First-principles data

We ran PBEsol on HSE06 geometries on interstitial Co in diamond cubic Si (Fd-3m) (charge +1, spin 1, about Td symmetry, nucleus: Si with 4 Si at 2.35 to 2.36 Å, 4.78 Å from the atom with the most spin, mean of 4 alike) (remark: the isotropic part lacks core polarization) and found that its isotropic ²⁹Si hyperfine coupling a is 2.67 MHz and its axial ²⁹Si hyperfine coupling b (A∥ = a + 2b) is 0.00 MHz. We ran hybrid DFT (HSE06) on the F_O–As_Si complex in alpha-quartz O2Si (P3221, #154) (charge -1, spin 1/2, about C1 symmetry, nucleus: Si with 4 O at 1.60 to 1.63 Å, 3.0 Å from the atom with the most spin) (remark: this charge is never the stable one; the isotropic part lacks core polarization) and found that its isotropic ²⁹Si hyperfine coupling a is -10.8 MHz and its axial ²⁹Si hyperfine coupling b (A∥ = a + 2b) is -1.01 MHz. When B on C's site in 4H-SiC (P63mc) (4H polytype, charge +1, spin 1, on the quasi-cubic site of C, about Cs symmetry, nucleus: Si with 3 C at 1.86 to 1.89 Å and 1 B at 2.01 Å, 2.01 Å from the atom with the most spin, mean of 2 alike) is calculated with PBEsol on HSE06 geometries (remark: the ground state is unsure; the isotropic part lacks core polarization), the isotropic ²⁹Si hyperfine coupling a is -3.14 MHz and the axial ²⁹Si hyperfine coupling b (A∥ = a + 2b) is -6.75 MHz. When the C_N–Al_Si complex in beta-N4Si3 (charge +1, spin 1/2, on the N site with 3 Si at a mean 1.73 Å, about C1 symmetry, nucleus: Si with 3 N at 1.71 to 1.73 Å and 1 C at 1.93 Å, 1.93 Å from the atom with the most spin, the higher in isotropic coupling's size of 2 such) is calculated with DD-PBE0 on HSE06 geometries (remark: the isotropic part lacks core polarization), the isotropic ²⁹Si hyperfine coupling a is 21.1 MHz and the axial ²⁹Si hyperfine coupling b (A∥ = a + 2b) is -1.87 MHz.